{"compound": "amorphous InGaZnO4 of low density (5.24 g/cm³)", "system": "Ga atom (bonded to 4 O; 3.77 Å from the defect) at an O vacancy holding one H (charge -1; as H on metal; the missing O was bonded to 2 Ga and 1 Zn; nearest metals Ga at 1.4 Å, Ga at 1.4 Å, Zn at 1.9 Å, Ga at 3.8 Å and In at 3.8 Å)", "method": "LAK on r2SCAN geometries", "remark": "such values missed their lab check; a learned potential made the glass; metals trap two of the electrons, and in HSE06 such forms are almost never as stable as charge +1", "quadrupole coupling C_Q of ⁷¹Ga [MHz]": -15.3}